DFT results

With HISS, we obtain for V_O with added N near the a-SiO2/a-InGaZnO4 interface (model 2) (1.2 Å into the a-InGaZnO4 from interface 1) (remark: one site in one model; the same calculation in HSE06 missed its lab check) a (+1/0) charge transition level above the VBM of amorphous InGaZnO4 of 2.47 eV.